Task: estimate the transition-state theory on ωB97M-V//r2SCAN+rVV10 with a CCSD(T) cluster correction result for the reaction Si2H6(g) + H* → SiH3* + SiH4(g) (exchange with a surface group; the molecule's Si atom gives one of its own H atoms to the leaving group, and takes the surface's) at a surface Si atom on H/Si(001)-(2×1) (in-plane supercell area 2.36 nm²) (remark: not checked against measurements).
Answer: log₁₀ of the rate of crossing the barrier from the gas, per free site, in s⁻¹, at p = 1 Torr and T = 400 °C -9.7, log₁₀ of the rate of crossing the barrier from the gas, per free site, in s⁻¹, at p = 1 Torr and T = 600 °C -6.8, log₁₀ of the rate of crossing the barrier from the gas, per free site, in s⁻¹, at p = 1 Torr and T = 800 °C -5.0, log₁₀ of the rate of crossing the barrier from the gas, per free site, in s⁻¹, at p = 1 Torr and T = 1000 °C -3.7, log₁₀ of the first-order rate constant for reaction from the adsorbed state, in s⁻¹, at 400 °C -2.3 and log₁₀ of the first-order rate constant for reaction from the adsorbed state, in s⁻¹, at 600 °C 1.1